Calculated properties

- isolated Ni⁰–Ge⁰ atom pair, lowest electronic state found, relative to the separate atoms: scalar-relativistic r2SCAN (remark: not checked against measurements) interaction energy at a separation of 1.2 Å 33.19 eV, interaction energy at a separation of 1.3 Å 19.32 eV, interaction energy at a separation of 1.4 Å 10.52 eV, interaction energy at a separation of 1.5 Å 4.986 eV, interaction energy at a separation of 1.6 Å 1.538 eV, interaction energy at a separation of 1.8 Å -1.799 eV
- an isolated pair of neutral Al and Y atoms, lowest electronic state found, relative to the separate atoms: scalar-relativistic PBE0 (remark: not checked against measurements) interaction energy at a separation of 0.2 Å 9527.3 eV, interaction energy at a separation of 0.25 Å 5892.2 eV, interaction energy at a separation of 0.3 Å 3836.4 eV, interaction energy at a separation of 0.35 Å 2628.6 eV, interaction energy at a separation of 0.4 Å 1884.7 eV, interaction energy at a separation of 0.45 Å 1395.5 eV
- isolated Fe⁰–Xe⁰ atom pair, lowest electronic state found, relative to the separate atoms: scalar-relativistic PBE0 (remark: not checked against measurements) interaction energy at a separation of 0.3 Å 8675.4 eV, interaction energy at a separation of 0.35 Å 5860.3 eV, interaction energy at a separation of 0.4 Å 4110.1 eV, interaction energy at a separation of 0.45 Å 2946.6 eV, interaction energy at a separation of 0.5 Å 2108.6 eV, interaction energy at a separation of 0.6 Å 1135.0 eV
- isolated Ni⁰–Ag⁰ atom pair, lowest electronic state found, relative to the separate atoms: scalar-relativistic LDA (remark: not checked against measurements) interaction energy at a separation of 0.3 Å 8300.7 eV, interaction energy at a separation of 0.35 Å 5577.1 eV, interaction energy at a separation of 0.4 Å 3868.3 eV, interaction energy at a separation of 0.45 Å 2779.6 eV, interaction energy at a separation of 0.5 Å 2025.9 eV, interaction energy at a separation of 0.6 Å 1055.8 eV
- isolated Ca⁰–In⁰ atom pair, lowest electronic state found, relative to the separate atoms: scalar-relativistic LDA (remark: not checked against measurements) interaction energy at a separation of 0.6 Å 990.2 eV, interaction energy at a separation of 0.7 Å 574.6 eV, interaction energy at a separation of 0.8 Å 348.2 eV, interaction energy at a separation of 0.9 Å 222.1 eV, interaction energy at a separation of 1 Å 147.3 eV, interaction energy at a separation of 1.1 Å 99.95 eV
- an isolated pair of neutral Y and Mo atoms, lowest electronic state found, relative to the separate atoms: scalar-relativistic CCSD(T) (remark: not checked against measurements) interaction energy at a separation of 0.5 Å 2425.8 eV, interaction energy at a separation of 0.6 Å 1343.5 eV, interaction energy at a separation of 0.7 Å 807.7 eV, interaction energy at a separation of 0.8 Å 501.8 eV, interaction energy at a separation of 0.9 Å 311.7 eV, interaction energy at a separation of 1 Å 193.9 eV
- an isolated pair of neutral Sr and Rh atoms, lowest electronic state found, relative to the separate atoms: scalar-relativistic CCSD(T) (remark: not checked against measurements) interaction energy at a separation of 0.45 Å 3487.3 eV, interaction energy at a separation of 0.5 Å 2502.9 eV, interaction energy at a separation of 0.6 Å 1402.8 eV, interaction energy at a separation of 0.7 Å 843.2 eV, interaction energy at a separation of 0.8 Å 515.1 eV, interaction energy at a separation of 0.9 Å 310.8 eV
- an isolated pair of neutral Rb and Lu atoms, lowest electronic state found, relative to the separate atoms: scalar-relativistic ωB97M-V (remark: not checked against measurements) interaction energy at a separation of 0.8 Å 546.9 eV, interaction energy at a separation of 0.9 Å 342.0 eV, interaction energy at a separation of 1 Å 219.7 eV, interaction energy at a separation of 1.1 Å 145.3 eV, interaction energy at a separation of 1.2 Å 97.18 eV, interaction energy at a separation of 1.3 Å 66.24 eV
- isolated He⁰–Bi⁰ atom pair, lowest electronic state found, relative to the separate atoms: scalar-relativistic r2SCAN (remark: not checked against measurements; lacks spin-orbit coupling, which matters here) interaction energy at a separation of 0.6 Å 176.6 eV, interaction energy at a separation of 0.7 Å 109.8 eV, interaction energy at a separation of 0.8 Å 70.23 eV, interaction energy at a separation of 0.9 Å 45.45 eV, interaction energy at a separation of 1 Å 29.70 eV, interaction energy at a separation of 1.1 Å 19.65 eV
- an isolated pair of neutral Ne and Sc atoms, lowest electronic state found, relative to the separate atoms: scalar-relativistic CCSD(T) (remark: not checked against measurements) interaction energy at a separation of 1.5 Å 5.919 eV, interaction energy at a separation of 1.6 Å 3.833 eV, interaction energy at a separation of 1.8 Å 1.700 eV, interaction energy at a separation of 2 Å 0.877 eV, interaction energy at a separation of 2.2 Å 0.546 eV, interaction energy at a separation of 2.4 Å 0.359 eV
- isolated Fe⁰–Ni⁰ atom pair, lowest electronic state found, relative to the separate atoms: scalar-relativistic MP2 (remark: not checked against measurements) interaction energy at a separation of 0.25 Å 7819.0 eV, interaction energy at a separation of 0.3 Å 5050.6 eV, interaction energy at a separation of 0.35 Å 3442.9 eV, interaction energy at a separation of 0.4 Å 2425.6 eV, interaction energy at a separation of 0.45 Å 1662.7 eV, interaction energy at a separation of 0.6 Å 593.2 eV
- isolated Cu⁰–La⁰ atom pair, lowest electronic state found, relative to the separate atoms: scalar-relativistic LDA (remark: not checked against measurements) interaction energy at a separation of 0.7 Å 725.1 eV, interaction energy at a separation of 0.8 Å 425.7 eV, interaction energy at a separation of 0.9 Å 249.7 eV, interaction energy at a separation of 1 Å 149.2 eV, interaction energy at a separation of 1.1 Å 91.21 eV, interaction energy at a separation of 1.2 Å 56.59 eV
- isolated Cr⁰–Tc⁰ atom pair, lowest electronic state found, relative to the separate atoms: scalar-relativistic Hartree-Fock (remark: not checked against measurements) interaction energy at a separation of 1.2 Å 39.88 eV, interaction energy at a separation of 1.3 Å 25.64 eV, interaction energy at a separation of 1.4 Å 17.09 eV, interaction energy at a separation of 1.5 Å 12.00 eV, interaction energy at a separation of 1.6 Å 8.793 eV, interaction energy at a separation of 1.8 Å 4.925 eV
- isolated Sn⁰–Au⁰ atom pair, lowest electronic state found, relative to the separate atoms: scalar-relativistic Hartree-Fock (remark: not checked against measurements) interaction energy at a separation of 1.5 Å 38.20 eV, interaction energy at a separation of 1.6 Å 24.52 eV, interaction energy at a separation of 1.8 Å 9.468 eV, interaction energy at a separation of 2 Å 2.966 eV, interaction energy at a separation of 2.2 Å 0.260 eV, interaction energy at a separation of 2.4 Å -0.757 eV
- an isolated pair of neutral H and Re atoms, lowest electronic state found, relative to the separate atoms: scalar-relativistic MP2 (remark: not checked against measurements) interaction energy at a separation of 0.3 Å 503.0 eV, interaction energy at a separation of 0.35 Å 345.9 eV, interaction energy at a separation of 0.4 Å 245.7 eV
- isolated Ga⁰–Pb⁰ atom pair, lowest electronic state found, relative to the separate atoms: scalar-relativistic Hartree-Fock (remark: not checked against measurements) interaction energy at a separation of 0.8 Å 558.6 eV, interaction energy at a separation of 0.9 Å 347.5 eV, interaction energy at a separation of 1 Å 218.1 eV